{"formula": "Ti3SiO", "sg": "Cmcm", "xc": "HISS", "calculated band gap [eV]": 0.00}
{"formula": "tetragonal Au1 Cl6 Cu1 K2", "sg": "I4/mmm, no. 139", "case": "+0.5% isotropic strain within the (001) plane", "xc": "HSE06", "remark": "doubtful: the step to a band edge, which was taken from another method's bands, may not hold here", "calculated band gap [eV]": 1.07}
{"formula": "orthorhombic Ca4 O8 Si1 Sn1", "sg": "Cmmm, no. 65", "case": "lattice parameters set to Ca4SiGeO8 values", "xc": "vdW-DF2", "calculated band gap [eV]": 4.35}
{"formula": "triclinic P1 S4 Sc1", "sg": "P-1, no. 2", "case": "-0.75% isotropic strain within the (001) plane", "xc": "rev-vdW-DF2", "calculated band gap [eV]": 1.58}
{"formula": "tetragonal Bi2 Mg4 O1", "sg": "I4/mmm, no. 139", "xc": "HSE06", "calculated band gap [eV]": 0.25}
{"formula": "PdAu2Al4", "sg": "R-3m", "xc": "N12", "calculated band gap [eV]": 0.00}
{"formula": "monoclinic In2 O4 Yb1", "sg": "C2/m, no. 12", "case": "+3% shear, axes [0001] and [1-100]", "xc": "HSE06", "remark": "4f levels left out", "calculated band gap [eV]": 1.91}
{"formula": "orthorhombic Au1 Bi4 Pd5", "sg": "Immm, no. 71", "case": "pressure: 6 GPa", "xc": "PBEsol", "calculated band gap [eV]": 0.00}
{"formula": "orthorhombic Mg1 Pb2 S4 Zn1", "sg": "Pmm2, no. 25", "case": "lattice parameters set to Pb2MgSnS4 values", "xc": "HSE06", "calculated band gap [eV]": 1.52}
{"formula": "Sc3SbIn2F14", "sg": "Imm2", "case": "at 20 GPa", "xc": "sX-LDA", "calculated band gap [eV]": 3.75}
{"formula": "rhombohedral B1 In1 N2", "sg": "R3m, no. 160", "xc": "HSE06@PBE", "calculated band gap [eV]": 1.89}
{"formula": "tetragonal S4 Si1 Zr1", "sg": "I41/amd, no. 141", "xc": "GW (G₀W₀@PBE)", "remark": "doubtful: the result may have an error that comes from the set-up or the analysis", "calculated band gap [eV]": 2.11}
{"formula": "tetragonal Co3 Ni1", "sg": "P4/mmm, no. 123", "xc": "PBEsol", "calculated band gap [eV]": 0.00}
{"formula": "tetragonal Pt3 Sb4 Sr2", "sg": "P-4m2, no. 115", "xc": "LDA", "calculated band gap [eV]": 0.00}
{"formula": "Fe3Sn2", "sg": "R-3m", "case": "-1.5% biaxial strain in the (0001) plane", "xc": "r²SCAN", "calculated band gap [eV]": 0.00}
{"formula": "hexagonal Co4 In1 Ni1", "sg": "P-6m2, no. 187", "xc": "HSEsol", "calculated band gap [eV]": 0.00}